DFT results

cubic La2AgCu intermetallic [No. 225]
functional: GGA-PBEsol
electronic density of states near the Fermi level (within about 0.2 eV): 1.059 states/eV per atom
Fermi-surface average of vF: 3.447 10⁵ m/s
VRH shear modulus G: 15.34 GPa
Young's modulus (Voigt–Reuss–Hill average): 42.32 GPa
elastic constant C11: 70.84 GPa
elastic constant C12: 52.28 GPa

Zn6Ag2B [Fm-3m]
functional: SCAN
remark: doubtful
electronic density of states near the Fermi level (within about 0.2 eV): 0.354 states/eV per atom

LaPd2Au [P4/mmm]
functional: LDA
electronic density of states near the Fermi level (within about 0.2 eV): 0.233 states/eV per atom
Fermi-surface average of vF: 5.559 10⁵ m/s

palladium
functional: HSE
electronic density of states near the Fermi level (within about 0.2 eV): 1.523 states/eV per atom
Fermi-surface average of vF: 3.719 10⁵ m/s

orthorhombic ordered Mn2Ga0.5Al0.5 [No. 65]
functional: SCAN+rVV10
electronic density of states near the Fermi level (within about 0.2 eV): 1.010 states/eV per atom

Ta2W3CN4 [P-6m2], on the lattice of Ta2Nb3CN4
functional: BEEF-vdW
electronic density of states near the Fermi level (within about 0.2 eV): 0.420 states/eV per atom

Y2TeSe [P4mm], on the lattice of In2TeSe
functional: HSE
electronic density of states near the Fermi level (within about 0.2 eV): 0.437 states/eV per atom
Fermi-surface average of vF: 5.282 10⁵ m/s

orthorhombic TiCu4Al intermetallic [No. 65]
functional: rev-vdW-DF2
electronic density of states near the Fermi level (within about 0.2 eV): 0.304 states/eV per atom

hexagonal tantalum titanium carbide (TaTi2C) [No. 194]
functional: OFR2
electronic density of states near the Fermi level (within about 0.2 eV): 0.909 states/eV per atom

monoclinic tin titanium telluride (Sn2TiTe6) [No. 12]
functional: HSE
electronic density of states near the Fermi level (within about 0.2 eV): 0.514 states/eV per atom

hexagonal zirconium niobium arsenide (ZrNbAs2) [No. 186]
functional: WC
electronic density of states near the Fermi level (within about 0.2 eV): 0.543 states/eV per atom

tetragonal Ni2GeS4 [No. 121]
functional: HSE
remark: doubtful: a missing or small moment may come from starting with too little spin, or none
electronic density of states near the Fermi level (within about 0.2 eV): 0.611 states/eV per atom

MgNi2Al [P4/mmm], +2.25% uniaxial strain along [110], other dimensions held
functional: GGA-PBEsol
electronic density of states near the Fermi level (within about 0.2 eV): 0.548 states/eV per atom
Fermi-surface average of vF: 4.901 10⁵ m/s
strain energy: 4.275 meV per atom
uniaxial normal stress (compression negative): 4.783 GPa

EuB2 [I4/mmm], on the lattice of EuC2
functional: HSE12s
electronic density of states near the Fermi level (within about 0.2 eV): 0.234 states/eV per atom
DOS spin polarization near EF: -38.19 %
maximum site-projected spin moment: 6.169 Bohr magnetons

cubic ZrNbV4 intermetallic [No. 216], -1% [111] uniaxial strain
functional: GGA-PBEsol
electronic density of states near the Fermi level (within about 0.2 eV): 1.710 states/eV per atom
strain energy: 0.216 meV per atom
uniaxial normal stress (compression negative): -0.485 GPa

orthorhombic ordered NbAs0.25P0.75 [No. 25], -4.5% biaxial strain in (001), no Poisson relaxation
functional: r²SCAN
electronic density of states near the Fermi level (within about 0.2 eV): 0.153 states/eV per atom
strain energy: 110.6 meV per atom
average in-plane stress (tensile positive): -26.53 GPa

rhombohedral Cu3AsSe3S [No. 160], at 4 GPa
functional: HSE12s
electronic density of states near the Fermi level (within about 0.2 eV): 0.098 states/eV per atom

ScNiZn4 [P-6m2]
functional: LDA
electronic density of states near the Fermi level (within about 0.2 eV): 0.492 states/eV per atom

Ca4GaSb [P4/mmm]
functional: r²SCAN
electronic density of states near the Fermi level (within about 0.2 eV): 0.271 states/eV per atom

TiNbAu [P4/nmm], +0.8% uniaxial strain along [100]
functional: r²SCAN
electronic density of states near the Fermi level (within about 0.2 eV): 0.862 states/eV per atom
strain energy: 0.337 meV per atom
uniaxial normal stress (compression negative): 0.968 GPa

YPt2Au3 [Imm2]
functional: MS1
electronic density of states near the Fermi level (within about 0.2 eV): 0.289 states/eV per atom

hexagonal BaNiGa intermetallic [No. 194]
functional: GGA-PBEsol
electronic density of states near the Fermi level (within about 0.2 eV): 0.944 states/eV per atom
direction-averaged Drude plasma frequency: 4.167 eV
ħω_p,ab: 4.511 eV
bare c-axis plasma frequency ωp,c: 3.376 eV
ρ × λ (directional average): 13.71 10⁻¹⁶ Ω m²
basal-plane ρλ: 12.73 10⁻¹⁶ Ω m²

cubic BaSrTiNbO6 [No. 216], constrained to the BaSrZrNbO6 lattice
functional: r²SCAN
electronic density of states near the Fermi level (within about 0.2 eV): 0.250 states/eV per atom

tetragonal RhAgCu4 intermetallic [No. 123]
functional: HSE
electronic density of states near the Fermi level (within about 0.2 eV): 0.423 states/eV per atom

cubic tantalum nickel silicide (TaNiSi) [No. 216], under biaxial strain of -1% in the (001) plane
functional: LDA
electronic density of states near the Fermi level (within about 0.2 eV): 0.720 states/eV per atom
Fermi-surface average of vF: 3.910 10⁵ m/s
strain energy: 2.950 meV per atom
average in-plane stress (tensile positive): -3.310 GPa

cubic ScNbCo4 intermetallic [No. 216], +2% biaxial strain in (110), no Poisson relaxation
functional: rMS-RPBEl
electronic density of states near the Fermi level (within about 0.2 eV): 1.332 states/eV per atom
strain energy: 13.78 meV per atom
average in-plane stress (tensile positive): 8.539 GPa

Ag2InSnSb2 [R3m]
functional: HSE
electronic density of states near the Fermi level (within about 0.2 eV): 0.317 states/eV per atom
VRH shear modulus G: 6.13 GPa
Young's modulus (Voigt–Reuss–Hill average): 17.76 GPa
elastic constant C11: 74.48 GPa
elastic constant C12: 59.72 GPa
elastic constant C13: 48.70 GPa

rhombohedral Mg3Rh3In intermetallic [No. 166]
functional: LDA
electronic density of states near the Fermi level (within about 0.2 eV): 0.276 states/eV per atom

TiMo2Cu [F-43m]
functional: LDA
electronic density of states near the Fermi level (within about 0.2 eV): 1.144 states/eV per atom
Fermi-surface average of vF: 2.459 10⁵ m/s

trigonal HfZrSe3Te [No. 156], -2.25% [1-100] uniaxial strain
functional: SCAN
electronic density of states near the Fermi level (within about 0.2 eV): 0.164 states/eV per atom

tetragonal yttrium nickel nitride (Y2NiN2) [No. 139]
functional: WC
electronic density of states near the Fermi level (within about 0.2 eV): 0.247 states/eV per atom

Heusler MnCo2Si [Fm-3m], +0.5% biaxial strain in the (001) plane
functional: HSE
electronic density of states near the Fermi level (within about 0.2 eV): 0.234 states/eV per atom
DOS spin polarization near EF: 48.67 %
maximum site-projected spin moment: 3.486 Bohr magnetons
strain energy: 0.613 meV per atom
average in-plane stress (tensile positive): 1.705 GPa
measured: unstrained MnCo2Si (L21, Fm-3m): ordered moment = 3.6 μB (for Mn)